DFT results

According to rev-vdW-DF2, the reaction C2H4* → 2 CH2* on Al/Cu-terminated η2-CuAl(001) (axes b < c < a) (remark: a much lower path may exist) has a stretched C–C distance of the dissociating bond in the transition state of 2.14 angstrom, a rigid-slab imaginary frequency at the first-order saddle point, given as a positive number of 367 cm-1, a q_Bader(ads) at the TS of -1.34 e and a ZPE correction to the forward barrier of -0.07 eV.
According to rev-vdW-DF2, the dissociation step *CHC(C)O → *CCO + *CH on the (110) facet of RuAl terminated by both Al and Ru has a stretched C–C distance of the dissociating bond in the transition state of 1.94 angstrom, a rigid-slab imaginary frequency at the first-order saddle point, given as a positive number of 350 cm-1, a q_Bader(ads) at the TS of -1.54 e and a ZPE correction to the forward barrier of -0.03 eV.
According to rev-vdW-DF2, the reaction CCHCHCHC* → CHCHCHC* + C* on Al/Cu-terminated θ-CuAl2(101) (remark: the surface itself rearranges) has a stretched C–C distance of the dissociating bond in the transition state of 2.24 angstrom, a rigid-slab imaginary frequency at the first-order saddle point, given as a positive number of 246 cm-1, a q_Bader(ads) at the TS of -4.34 e and a ZPE correction to the forward barrier of -0.07 eV.
According to rev-vdW-DF2, the reaction CH3C(O)2CC(O)O* → CH3C(O)O* + CC(O)O* on Rh(100) has a stretched C–C distance of the dissociating bond in the transition state of 2.06 angstrom, a rigid-slab imaginary frequency at the first-order saddle point, given as a positive number of 562 cm-1, a q_Bader(ads) at the TS of -1.42 e and a ZPE correction to the forward barrier of -0.08 eV.